Computed values

When the reaction Al(Me-amd)(CH3)2* → Al(Me-amd)(CH3)* + CH3* on Al/Cu-terminated θ-CuAl2(101) (Me-amd: N,N'-dimethylacetamidinate) is calculated with rev-vdW-DF2, the Al-C separation at the saddle point for the dissociating bond is 2.50 Å, the rigid-slab imaginary frequency at the first-order saddle point, given as a positive number is 94 1/cm, the net Bader charge of the adsorbate at the transition state is -0.32 e and the zero-point energy correction to the forward activation energy is -0.02 eV.
We ran rev-vdW-DF2 on the band of the O-H stretch of OH bonded to Hf (the highest in wavenumber of 3 such; one mode per cell) at the reacting site before the step Hf-O-H* + InMe3 → Hf-O-InMe2* + CH4 (earlier: HfCl4 binds at O-H and loses Cl as HCl, then H2O replaces the grafted group's Cl with OH, releasing HCl (three times)) on SiO2(101) (α-cristobalite, 4.9 single silanols/nm²) (in-plane cell area of 1.6 nm²) (remark: such values missed their lab check in r2SCAN+rVV10) and found that its harmonic wavenumber is 3804 1/cm.
We ran optB88-vdW//rev-vdW-DF2 on the reaction Al(iPr-amd)(CH3)2* → Al(CH3)2* + iPr-amd* on Al/Cu-terminated η2-CuAl(001) (axes b < c < a) (iPr-amd: N,N'-diisopropylacetamidinate) (remark: the same calculation in rev-vdW-DF2 missed its lab check) and found that its activation energy from the adsorbed reactant is 0.17 eV and its apparent activation barrier, referenced to the gas-phase reactant is -1.33 eV.
We ran LAK on r²SCAN geometries on an O atom (of a hydroxyl; neighbours Ga at 1.83 Å (which has 4 O), Zn at 1.95 Å (4 O); H at 0.996 Å; 1.0 Å from the defect) at interstitial H (charge -1; as a hydroxyl; nearest metals Ga at 2.4 Å, Zn at 2.5 Å, Zn at 2.5 Å, Ga at 2.8 Å and Ga at 3.0 Å) in amorphous Ga-Zn oxide (Ga:Zn = 1:1) (remark: such values missed their lab check; a learned potential made the glass; metals trap two of the electrons) and found that its ¹⁷O quadrupole coupling constant (C_Q) is 6.08 MHz and its asymmetry parameter η of the electric field gradient tensor is 0.60.
When a surface Hf atom (bonded to 5 O and N, and to O of the adsorbate; 1.2 Å below the adsorbate-free surface's top heavy atom) beside intact adsorbed acetylacetone (enol) on aminated m-HfO2(001) surface with bridging NH2 and bridging OH coverages of 3.8 and 3.8 nm⁻², respectively (at a coverage of 0.95/nm²) is calculated with HSE06 ΔSCF on r²SCAN+rVV10 geometries (remark: its lab check passed, but had no case like this; the surface is metastable, as it has a lower form; its calibration, in a metal, may not carry over; at best metastable, as a reacted form is lower; less sure for a transition metal in a compound), the BE(Hf 4f7/2) relative to E_vac of the surface prior to adsorption (single-line experimental calibration) is 20.74 eV.
When magnesium and molybdenum co-doped ZrO2, monoclinic P21/c polymorph, 6.25% and 6.25% of cation sites respectively (fully relaxed Zr28Mg2Mo2O64 supercell, one special quasi-random structure) is calculated with r²SCAN+rVV10 (remark: not checked against measurements), the E − E_Pca2_1 is -26.2 meV per formula unit.
When the InH2F···SiH3F product complex formed by gas-phase ligand exchange between InHF2 and SiH4 (in the singlet electronic state) is calculated with ωB97X-D3(BJ), the In-F bond length (bond that breaks during the reaction) is 2.37 Å, the In-F MBO (bond broken on reaction) is 0.15, the Si-H bond length (bond that breaks during the reaction) is 4.27 Å, the Si-H MBO (bond broken on reaction) is 0.00, the distance between the In and H atoms that become bonded in the reaction is 1.70 Å and the Mayer bond order of the In–H bond formed in the reaction is 0.95.
When an O atom (bonded to 2 In and 1 Ga; 3.34 Å from the defect) at interstitial H (charge +1; as a hydroxyl; nearest metals In at 2.5 Å, In at 2.5 Å, In at 2.7 Å, Ga at 2.7 Å and Ga at 2.7 Å) in amorphous In-Ga oxide (In:Ga = 1:2) is calculated with HSE06 on r²SCAN geometries (remark: such values missed their lab check; a learned potential made the glass), the ¹⁷O quadrupole coupling constant (C_Q) is 5.72 MHz.